DFT results

| Formula | Symmetry | System | Theory | Remark | Result |
|---|---|---|---|---|---|
| ordered Cd0.5Zn0.5Te | R3m | (0001) biaxial strain, ε = -2% | LDA | - | hole mass (harmonic mean over directions) 0.170 m_e; energy relative to the unstrained cell 6.926 meV/atom; mean in-plane stress, positive in tension -1.874 GPa |
| Sc3Al2BN6 | Cm | - | PBEsol | - | hole mass (harmonic mean over directions) 1.266 m_e |
| molybdenum sulfoselenide | P-3m1 | (0001) biaxial strain, ε = -1.6% | GFN1-xTB (tight binding) | doubtful: it relaxed to a cell whose proportions differ from the given one's by over 8% | hole mass (harmonic mean over directions) 1.445 m_e; energy relative to the unstrained cell 5.299 meV/atom; mean in-plane stress, positive in tension -2.868 GPa |
| sodium lanthanum oxide | R-3m | - | AM05 | - | hole mass (harmonic mean over directions) 1.253 m_e |
| GaAl5P3As3 | P3m1 | - | r2SCAN | - | hole mass (harmonic mean over directions) 0.324 m_e |
| LaYSc2O6 | P4/mmm | - | r2SCAN | - | hole mass (harmonic mean over directions) 0.717 m_e |
| HfZrSeS3O2 | - | free-standing 2D crystal, +1% in-plane biaxial strain | PBE | - | hole mass (harmonic mean over directions) 0.410 m_e; energy relative to the unstrained cell 1.591 meV/atom; mean in-plane stress, positive in tension 1.226 N/m |
| ordered Si2.5Ge0.5P4 | Cc | - | LDA | - | hole mass (harmonic mean over directions) 1.288 m_e |
| Ba3AlPO7 | P63mc | - | PBE | - | hole mass (harmonic mean over directions) 1.390 m_e |
| ordered Al0.75Ga0.25As | P-43m | (111) biaxial strain, ε = +4.5% | r2SCAN | - | hole mass (harmonic mean over directions) 0.194 m_e |
| Mn2ZrTiO6 | R3 | - | LDA | not the ground state; doubtful | hole mass (harmonic mean over directions) 2.711 m_e |
| In2Al8P5Sb5 | Cm | +4.5% uniaxial strain along [010], other dimensions held | mBJ | - | hole mass (harmonic mean over directions) 0.397 m_e |
| YPaO4 | I4_1/amd | (001) biaxial strain, ε = +1.5% | r2SCAN+D3(BJ) | - | hole mass (harmonic mean over directions) 1.110 m_e; energy relative to the unstrained cell 7.974 meV/atom; mean in-plane stress, positive in tension 6.532 GPa |
| tetragonal PbTiO3 | P4mm | -1.6% uniaxial strain along [110] | optB88-vdW | - | hole mass (harmonic mean over directions) 0.481 m_e |
| LuAg2FeO4 | C2/m | - | r2SCAN | doubtful | hole mass (harmonic mean over directions) 1.672 m_e |
| ordered BeSe0.25S0.75 | P-43m | - | PBEsol | - | hole mass (harmonic mean over directions) 0.420 m_e |
| anatase-type zirconium(IV) oxide | - | (110) biaxial strain, ε = -1% | PBEsol | doubtful | hole mass (harmonic mean over directions) 1.134 m_e |
| ordered Ge0.9Si0.1 | I-4m2 | - | PBEsol | doubtful: the gap is so narrow that the bands may be inverted | hole mass (harmonic mean over directions) 0.037 m_e |
| ordered MoSe0.5S1.5 | - | free-standing 2D crystal, +1.2% uniaxial strain along the shortest lattice vector | PBEsol | doubtful | hole mass (harmonic mean over directions) 0.589 m_e |
| Sc5InN6 | Cmmm | +2% biaxial strain in the (100) plane | PBE | - | hole mass (harmonic mean over directions) 0.350 m_e; energy relative to the unstrained cell 10.20 meV/atom; mean in-plane stress, positive in tension 6.783 GPa |
| alpha-aluminium orthophosphate | - | at 15 GPa | PBE | - | hole mass (harmonic mean over directions) 3.476 m_e |
| GaB2N2P | Cm | - | rVV10 | - | hole mass (harmonic mean over directions) 1.300 m_e |
| Tl2SnSe3 | P-1 | in the K2SnSe3 lattice | PBE | doubtful | hole mass (harmonic mean over directions) 0.469 m_e |
| B2NP | P3m1 | - | PBE | - | hole mass (harmonic mean over directions) 0.335 m_e; shear modulus (Hill average) 188.4 GPa; Young's modulus (Hill average) 436.4 GPa; elastic constant C11 449.5 GPa; elastic constant C12 91.42 GPa |
| In2GaAlS6 | P-6m2 | at 3 GPa | GLLB-SC | - | hole mass (harmonic mean over directions) 0.958 m_e |
| K2HF | P4/mmm | (110) biaxial strain, ε = +3% | WC | - | hole mass (harmonic mean over directions) 1.272 m_e |
| Ba2OFCl | Cmme | - | PBE | doubtful | hole mass (harmonic mean over directions) 2.857 m_e |
| Zn3SSe2 | Cmc2_1 | (100) biaxial strain, ε = -3% | PBEsol | - | hole mass (harmonic mean over directions) 0.351 m_e; energy relative to the unstrained cell 15.12 meV/atom; mean in-plane stress, positive in tension -3.505 GPa |
| cadmium metastannate | C2/m | (100) biaxial strain, ε = -0.8% | PBEsol | doubtful | hole mass (harmonic mean over directions) 1.164 m_e |
| BST 50/50 | Pm | +2.4% biaxial strain parallel to (100), zero out-of-plane strain | TPSS | - | hole mass (harmonic mean over directions) 1.237 m_e |
| ordered Ge0.75Si0.25O2 | C2/m | +2% uniaxial deformation along [001] | r2SCAN | - | hole mass (harmonic mean over directions) 1.349 m_e; energy relative to the unstrained cell 2.599 meV/atom; uniaxial stress, positive in tension 4.930 GPa |
| NaY2FeO6 | R-3 | +3% uniaxial strain along [0001], other dimensions held | PBEsol+U | - | hole mass (harmonic mean over directions) 3.140 m_e; largest spin moment on one atom 3.088 μB |